| compound | system | functional | remark | result |
|---|---|---|---|---|
| SiCl4(a) → SiCl3(a) + Cl(a) on the Rh(211) facet | - | rev-vdW-DF2 | the saddle is mainly another motion than the bond's breaking; further bonds break past the saddle | length of the breaking Si-Cl bond in the transition state 2.09 Å; transition-state imaginary-mode wavenumber with immobile slab atoms, sign dropped 78 cm^-1; net charge on the adsorbate at the saddle point (Bader partitioning) -0.01 e; ΔE_ZPE‡ for the forward reaction -0.01 eV |
| the reaction BHOC(CF3)(CHC(CF3)(O))* → hfac* + BH* on Ir(111) | hfac: hexafluoroacetylacetonate | r²SCAN+rVV10//rev-vdW-DF2 | the same calculation in rev-vdW-DF2 missed its lab check | reaction barrier measured from the adsorbed reactant 0.89 eV |
| N segregant at the O-terminated Rh(111)/SiO2(0001) coincidence interface (SiO2 as α-quartz) | solute coverage 1 atom per 0.81 nm², 13:4 coincidence cell, 13.9° rotation, SiO2 strained -1.5% and -1.5% | r2SCAN | not checked against measurements; an idealized interface, with no sites tried inside the SiO2 | solute trapping energy at the most stable trap site relative to an interstitial site in bulk Rh, negative if trapped -0.96 eV |
| gas-phase ligand exchange RuCp2 + AlH3 → RuHCp + AlH2Cp | - | ωB97M-V//ωB97X-D3(BJ) | not checked against measurements; one step's saddle wasn't found in DFT | TS enthalpy at 298 K relative to separated reactants (singlet pathway, step 1 of 2) 73.3 kJ mol⁻¹ |
| monoclinic (P21/c) Hf0.5Zr0.5O2 with La on 6.25% of the cation sites and compensating vacancies on 1.56% of the O sites | stress-free, one quasi-random Hf15Zr15La2O63 cell | r²SCAN+rVV10 | - | average Born effective charge of La 4.32 e; average Born effective charge of Hf 5.16 e; average Born effective charge of Zr 5.23 e; average Born effective charge of O -2.61 e |
| gas-phase reaction MoCl5(py) → MoCl5 + pyridine | py: pyridine | ωB97M-V//PBE0-D3(BJ) in PySCF | this method missed its lab check | reaction enthalpy for bond cleavage at 298 K 109.3 kJ mol⁻¹ |
| Ge(111), with one H on each top Ge atom | etch step (*Ge)3GeH + H2O(g) → (*Ge)2GeH(OH) + *GeH (H2O breaking the Ge-Ge back bond), 1.25 nm² cell | RPBE//r²SCAN+rVV10 | not checked against measurements | reactant adsorption energy (negative if bound) 0.06 eV; product energy relative to the separated reactants 1.34 eV |
| gas-phase ligand exchange Ta((CH3)3CN)(N(CH3)2)3 + Si2H6 → TaH((CH3)3CN)(N(CH3)2)2 + CH3N(CH3)SiH2SiH3 | - | PW6B95-D3(BJ)//ωB97X-D3(BJ) | not checked against measurements; the saddle lies below the separated products | activation enthalpy ΔH‡ at 298 K for the singlet pathway from isolated reactants 15.5 kJ mol⁻¹ |
| In2O3 with an amorphous structure | O atom (bonded to 4 In at 2.09 to 2.28 Å), quenched, defect-free, sample ID 4 | r2SCAN | such values missed their lab check; a learned potential made the glass | C_Q(¹⁷O) -0.55 MHz; ηQ 0.46 |
| reaction Al(C2H5)(Cp)* → Al(Cp)* + C2H5* on Al/Sc-terminated Al3Sc(111) | - | harmonic transition-state theory on r²SCAN+rVV10//rev-vdW-DF2 | the same calculation in rev-vdW-DF2 missed its lab check on barriers | decadic logarithm of the forward rate coefficient in s⁻¹ at 200 °C 6.1; decadic logarithm of the forward rate coefficient in s⁻¹ at 300 °C 7.2; decadic logarithm of the forward rate coefficient in s⁻¹ at 400 °C 7.9; log₁₀(k_−1/s⁻¹), reverse step, per site with θ = 1 for each reacting adsorbate, T = 300 °C 5.2 |
| gas-phase dissociative electron attachment e⁻ + Mo(NtBu)2Cl → Mo(NtBu)2 + Cl⁻ | - | r²SCAN-D4//ωB97X-D3(BJ) | not checked against measurements; a ground state's spin is unsure | thermochemical onset at 0 K 1.25 eV |
| amorphous mixed oxide of indium, gallium and zinc in the atomic proportions 2:1:1 | 18 Ga atoms, quenched, defect-free, sample ID 4 | r²SCAN with semicore states | such values missed their lab check; a learned potential made the glass | mean abs(C_Q) of Ga-71 over all sites 15.2 MHz; average magnitude of C_Q(⁷¹Ga) for the 11 Ga atoms bonded to 4 O 16.0 MHz; average magnitude of C_Q(⁷¹Ga) for the 6 Ga atoms bonded to 5 O 13.5 MHz |